| compound | symmetry | theory | computed bandgap energy [eV] |
|---|---|---|---|
| CsK<sub>3</sub>H<sub>3</sub>Br | #47 | HSE06 | 3.66 |